With PBEsol, we obtain for Ag4Hg2SeSI4 (Cm) a shear modulus (Hill average) of 6.99 GPa, a Young's modulus (Hill average) of 19.41 GPa, a highest zone-centre vibration of the computed cell of 316.3 cm⁻¹, an energy of mixing from Ag2HgSI2 and Ag2HgSeI2 in the Cmc21 structure of 0.392 meV/atom, a Poisson's ratio (Hill average) of 0.389 and a longitudinal speed of sound in a polycrystal of 2.428 km/s.

Calculations on CoPt2Ni4 (R3m) with r²SCAN+rVV10 yield a density of states within about 0.2 eV of the Fermi level of 0.859 states/eV per atom, a spin polarisation near the Fermi level of -64.54 % and a largest spin moment on one atom of 2.064 μB.

With HSE06, we obtain for the (100) surface of ZrTiAs (I4/mmm) (5.6 Å film) a work function of 3.69 eV.

With r2SCAN, we obtain for a substitutional boron impurity at the silicon site (B_Si) in ilmenite-type zinc metasilicate (substituted fraction x = 1/8) a lattice constant a of 4.744 Å, a lattice constant c of 13.80 Å, a mean distance from the doped site to its 6 nearest neighbours of 2.046 Å and a change in volume per atom of 0.005 %.

Calculations on an ultrathin sheet of trigonal Ca₂CdI₆ (P3̄1m, no. 162) (thickness 1 layer) with HSE06+D3 yield a calculated smallest direct gap of 4.058 eV.

Calculations on cubic Np₄As₃P (Im3̄m, no. 229) with PBEsol yield a density of states within about 0.4 eV of the Fermi level of 2.371 states/eV per atom, a spin polarisation near the Fermi level of 89.49 %, a largest spin moment on one atom of 3.468 μB, a shear modulus (Hill average) of 31.47 GPa, a Young's modulus (Hill average) of 86.36 GPa and a Poisson's ratio (Hill average) of 0.372.

With HSE06, we obtain for V substituting for Nb in Zr3Ti2NbN6 (P3m1) (1 in 4) a density of states within about 0.4 eV of the Fermi level of 0.290 states/eV per atom, a spin polarisation near the Fermi level of -2.32 %, a net spin moment of the cell of 1.099 μB and a largest spin moment on one atom of 1.940 μB.

Calculations on the (001) face of orthorhombic Nb₈Ir (Fmmm, no. 69) (13.7 Å thick layer) with r2SCAN yield a work function of 4.58 eV.

With MACE-MPA-0 (machine-learned potential), we obtain for the (0001) surface of Mg2RuSn (P63/mmc) (8.6 Å film) a surface energy of 0.84 J/m2.

With HSE06, we obtain for monoclinic MgBeHg₈S₄Se₆ (C2, no. 5) (remark: doubtful: it includes the strain energy of another functional's geometry) an energy of mixing from MgHg4S2Se3 and BeHg4S2Se3 in the Imm2 structure of -9.551 meV/atom.

With LDA (VWN), we obtain for Rh3Co7 (P-6m2) a density of states within about 0.4 eV of the Fermi level of 1.271 states/eV per atom, a spin polarisation near the Fermi level of -8.21 % and a largest spin moment on one atom of 1.730 μB.

Calculations on a neutral vacancy on the indium sublattice (V_In) in trigonal Mg₃La₃AuIn₂ (P31m, no. 157) (supercell of 27 atoms) with PBEsol yield a density of states within about 0.4 eV of the Fermi level of 0.839 states/eV per atom.